First-principles data

r2SCAN gives Ni2PtAl3 in Cmmm a density of 7.29 g cm⁻³, a formation energy with respect to competing phases of 156 meV per atom, a cohesion energy of 4.95 eV atom⁻¹ and a density of states at the Fermi energy of 0.33 per eV per atom. r2SCAN gives the (10-10) surface of Ti3GeN2 in P63/mmc a specific surface energy of 1.6 J m-2. DD-RSH-CAM with spin-orbit coupling predicts that ordered LiSrGa0.75Al0.25N2 in Pm, no. 6 has a computed band gap Eg of 3.9 eV. r2SCAN predicts that CaCd3S4 in Pm-3m, no. 221 has a heat of formation of -1.1 eV atom⁻¹. PBEsol gives CaLa6ThC10 in P2/m a density of 6.09 g cm⁻³, a formation energy with respect to competing phases of 47 meV per atom and a density of states at the Fermi energy of 0.42 per eV per atom. r²SCAN+rVV10 gives a (10-10)-oriented BaGe3 surface in P63/mmc, no. 194 a specific surface energy of 0.7 J m-2. r2SCAN gives CsGaTe2 in C2/c, no. 15 a density of 4.73 g cm⁻³, a formation energy with respect to competing phases of -56 meV per atom and a cohesion energy of 2.92 eV atom⁻¹. r2SCAN gives Bi8Al2CrSi9O36 in Pm, no. 6 a net magnetization of 0.0 Bohr magnetons per atom. r2SCAN predicts that MgAu2HfO4 in P2/m, no. 10 has a volume per atom of 14 A^3/atom. r2SCAN gives Mg2Cu3Ge in P4132 a density of 5.93 g cm⁻³, a formation energy with respect to competing phases of 17 meV per atom, a cohesion energy of 3.36 eV atom⁻¹ and a density of states at the Fermi energy of 0.22 per eV per atom. r²SCAN+rVV10 predicts that CdS in C2/m, no. 12 has a formation energy with respect to competing phases of 52 meV per atom. HSE06 gives Ca17AgMo5TcO36 in P1, no. 1 a computed band gap Eg of 1.7 eV.